Computed values

PBEsol+D3(BJ) gives CeIn2 [Cmmm, #65] a magnetic moment per atom of 0.00 Bohr magnetons per atom.

DFT-HSE06 gives Cs4Rb4ZnHgBi4 [C2/m, #12] (at 1.5 GPa) a mean atomic volume of 48.9 Å^3/atom.

AM05 gives Pt3PdNi4 [Pmm2, #25] a calculated VBM–CBM gap of 0.00 eV.

PBEsol+D3 predicts that Ba2BiSb3S8 [Cm, #8] has a hole effective mass (harmonic mean over directions) of 1.063 m0.

SG4 predicts that C6H4Br2S [P21/c, #14] (at 1 GPa) has a hole effective mass (harmonic mean over directions) of 2.083 m0.

PET-OMat-S (machine-learned potential) gives Fe14CoPb [Cmmm] a mean atomic volume of 12.3 Å^3/atom.

optPBE-vdW gives C2As4O4Se3 [C2/c, #15] an electron band mass of 1.48 m0.

SevenNet-l3i5 (machine-learned potential) predicts that AgCuSnTe3 [P21/m, #11] has a mean atomic volume of 27.1 Å^3/atom.

DFT-PBEsol gives Co4SiGe [Pmc21, #26] a mean atomic volume of 10.7 Å^3/atom.

SevenNet-0 (machine-learned potential) gives Ba2Lu2Se5 [Ima2, #46] an enthalpy of formation of -1.92 eV atom⁻¹.

PBEsol+DMFT predicts that FePtO3 [R-3, #148] (remark: not the ground state) has a calculated VBM–CBM gap of 0.89 eV.

DFT-PBEsol gives BaRuO4 [I41/a, #88] (remark: not the ground state) a max. atomic spin moment m_s of 0.754 μ_B.

r2SCAN+rVV10 gives Zr3CrIn2C2 [P3m1, #156] a mean atomic volume of 17.0 Å^3/atom.

r2SCAN+D3(BJ) predicts that Al5P2As2Sb [C2, #5] (remark: doubtful: it includes the strain energy of another functional's geometry) has an enthalpy of formation of -0.56 eV atom⁻¹.

MACE-MPA-0 (machine-learned potential) gives CoPt3Al2 [P4mm, #99] a C44 of 48.75 GPa, a Voigt-Reuss-Hill Poisson ratio ν_VRH of 0.369, a longitudinal acoustic velocity (polycrystalline average) of 4.173 km s⁻¹, a transverse wave speed c_T in a polycrystalline solid of 1.901 km s⁻¹ and a Debye temperature (elastic) of 264.4 K.

r2SCAN+D3(BJ) predicts that Zr3TiS8 [R-3m, #166] (at 2 GPa) has a mean atomic volume of 21.3 Å^3/atom.